Crystal	Space group	Theory	Result
Sc2CuAl	Fm-3m, No. 225	DFT-r2SCAN	nearest-neighbour bond length d(Sc–Al) 2.88 Å; nearest-neighbour bond length d(Sc–Cu) 2.88 Å
Tl3AtBr2	Immm	r2SCAN+rVV10	nearest-neighbour bond length d(Tl–Br) 3.27 Å; nearest-neighbour bond length d(Tl–At) 3.40 Å
Y4CTeSe2	P2/m, No. 10	DFT-r2SCAN	nearest-neighbour bond length d(Y–C) 2.51 Å; nearest-neighbour bond length d(Y–Se) 2.80 Å; nearest-neighbour bond length d(Y–Te) 2.98 Å
K3In5Se8	P422, No. 89	r2SCAN+rVV10	nearest-neighbour bond length d(In–Se) 2.62 Å; nearest-neighbour bond length d(K–Se) 3.42 Å
Mg8RhCu2	C2/m, No. 12	DFT-r2SCAN	nearest-neighbour bond length d(Mg–Cu) 2.65 Å; nearest-neighbour bond length d(Mg–Rh) 2.66 Å
Fe	R-3m	DFT-r2SCAN	first-neighbor distance r(Fe–Fe) 2.54 Å
RbCaICl2	P4/mmm, No. 123	r2SCAN+rVV10	nearest-neighbour bond length d(Ca–Cl) 2.67 Å; nearest-neighbour bond length d(Ca–I) 3.08 Å; nearest-neighbour bond length d(Rb–I) 3.78 Å
TaMnRhGa	F-43m, No. 216	DFT-r2SCAN	nearest-neighbour bond length d(Rh–Ga) 2.62 Å; nearest-neighbour bond length d(Ta–Mn) 2.62 Å
LiMgPdSn-type MnFeCoGe	-	DFT-r2SCAN	nearest-neighbour bond length d(Fe–Co) 2.51 Å; nearest-neighbour bond length d(Mn–Fe) 2.51 Å; nearest-neighbour bond length d(Mn–Ge) 2.51 Å
Ba4Po3O10	I4/mmm, No. 139	DFT-r2SCAN	nearest-neighbour bond length d(Po–O) 2.20 Å; nearest-neighbour bond length d(Ba–O) 2.53 Å
Ba2Mn3Bi2O2	I4/mmm, No. 139	DFT-r2SCAN	nearest-neighbour bond length d(Mn–O) 2.19 Å; nearest-neighbour bond length d(Ba–O) 2.78 Å; nearest-neighbour bond length d(Mn–Bi) 2.81 Å
Sr2Ag3Au	Fmmm, No. 69	DFT-r2SCAN	first-neighbor distance r(Ag–Ag) 2.73 Å; nearest-neighbour bond length d(Ag–Au) 2.76 Å; nearest-neighbour bond length d(Sr–Au) 3.39 Å
YAuSnTe3	P2_1/m, No. 11	r2SCAN+rVV10	nearest-neighbour bond length d(Au–Te) 2.72 Å; nearest-neighbour bond length d(Y–Te) 3.02 Å; nearest-neighbour bond length d(Sn–Te) 3.12 Å
Tl5US5	C2/m, No. 12	r2SCAN+rVV10	nearest-neighbour bond length d(U–S) 2.54 Å; nearest-neighbour bond length d(Tl–S) 2.92 Å
Na4Tb3PuS8	R-3m	DFT-r2SCAN	nearest-neighbour bond length d(Tb–S) 2.76 Å; nearest-neighbour bond length d(Pu–S) 2.80 Å; nearest-neighbour bond length d(Na–S) 2.90 Å
Pd8ZnSb2	C2/m, No. 12	DFT-r2SCAN	nearest-neighbour bond length d(Pd–Zn) 2.58 Å; nearest-neighbour bond length d(Pd–Sb) 2.61 Å
KPuSnTe3	P21/m	r2SCAN+rVV10	nearest-neighbour bond length d(Sn–Te) 2.85 Å; nearest-neighbour bond length d(Pu–Te) 3.12 Å; nearest-neighbour bond length d(K–Te) 3.48 Å
La2GaTe	Cmcm, No. 63	r2SCAN+rVV10	first-neighbor distance r(Ga–Ga) 2.78 Å; nearest-neighbour bond length d(La–Te) 3.23 Å
NiRuRh4	Pmmm, No. 47	DFT-r2SCAN	first-neighbor distance r(Rh–Rh) 2.57 Å; nearest-neighbour bond length d(Ni–Rh) 2.64 Å; first-neighbor distance r(Ru–Ru) 2.66 Å
CsNaHfO3	Cmcm, No. 63	DFT-r2SCAN	nearest-neighbour bond length d(Hf–O) 1.90 Å; nearest-neighbour bond length d(Na–O) 2.39 Å; nearest-neighbour bond length d(Cs–O) 3.01 Å
Ni3As2	C2/m, No. 12	DFT-r2SCAN	nearest-neighbour bond length d(Ni–As) 2.30 Å
TlFeBr4	I41/amd	r2SCAN+U+rVV10	nearest-neighbour bond length d(Fe–Br) 2.35 Å; nearest-neighbour bond length d(Tl–Br) 3.30 Å
K2NaNpO5	Immm, No. 71	DFT-r2SCAN	nearest-neighbour bond length d(Np–O) 1.94 Å; nearest-neighbour bond length d(K–O) 2.63 Å; nearest-neighbour bond length d(Na–O) 2.95 Å
Sr3Cu4Ge4	Immm, No. 71	DFT-r2SCAN	nearest-neighbour bond length d(Cu–Ge) 2.43 Å; nearest-neighbour bond length d(Sr–Cu) 3.22 Å
Sr6AgIn3	P2_1/m, No. 11	DFT-r2SCAN	nearest-neighbour bond length d(Sr–Ag) 3.22 Å; nearest-neighbour bond length d(Sr–In) 3.32 Å; first-neighbor distance r(In–In) 3.36 Å
Sc8AuGa2	C2/m	DFT-r2SCAN	nearest-neighbour bond length d(Sc–Au) 2.79 Å; nearest-neighbour bond length d(Sc–Ga) 2.80 Å
LaRhPdSn	P-6m2, No. 187	DFT-r2SCAN	nearest-neighbour bond length d(Rh–Sn) 2.70 Å; nearest-neighbour bond length d(Pd–Sn) 2.77 Å; nearest-neighbour bond length d(La–Rh) 2.99 Å; nearest-neighbour bond length d(La–Pd) 3.12 Å
LaRh2Al2	I4/mmm	DFT-r2SCAN	nearest-neighbour bond length d(Rh–Al) 2.51 Å; nearest-neighbour bond length d(La–Rh) 3.18 Å
NiFe2S4	Fd-3m	DFT-r2SCAN	nearest-neighbour bond length d(Ni–S) 2.15 Å; nearest-neighbour bond length d(Fe–S) 2.29 Å
Ti5Si4	P4_12_12, No. 92	DFT-r2SCAN	first-neighbor distance r(Si–Si) 2.42 Å; nearest-neighbour bond length d(Ti–Si) 2.46 Å
Ba2AgBi2	C2/m, No. 12	r2SCAN+rVV10	nearest-neighbour bond length d(Ag–Bi) 2.81 Å; nearest-neighbour bond length d(Ba–Bi) 3.53 Å
Sr3PtGa2	Pnma, No. 62	DFT-r2SCAN	nearest-neighbour bond length d(Pt–Ga) 2.56 Å; nearest-neighbour bond length d(Sr–Pt) 3.15 Å; nearest-neighbour bond length d(Sr–Ga) 3.21 Å